We ran DFT-PBEsol on Rh5IrCe2B2 in I4/mmm, No. 139 and found that its mass per unit volume is 11.42 g/cm^3, its mean distance to the closest neighbouring atom is 2.261 angstrom, its cell parameter a is 5.929 angstrom, its lattice constant c is 8.343 angstrom and its mean distance d_avg of the 2 nearest atoms from the Ir site is 2.100 angstrom. When FeGeO2 in P4/nmm, No. 129 is calculated with r2SCAN+rVV10 (remark: not the ground state), the D(E) averaged from about 0.2 eV below to about 0.2 eV above EF is 0.058 states/eV per atom, the spin polarization around the Fermi energy is -79.81 % and the largest atomic spin magnetic moment is 3.639 μ_B. We ran r2SCAN+SOC on Ag3Ir2Sc3 in P-62m, No. 189 and found that its theoretical energy gap is 0.0 eV. When BAl2P2As in P3m1, No. 156 is calculated with DFT-r2SCAN, the effective mass of electrons is 0.17 mₑ.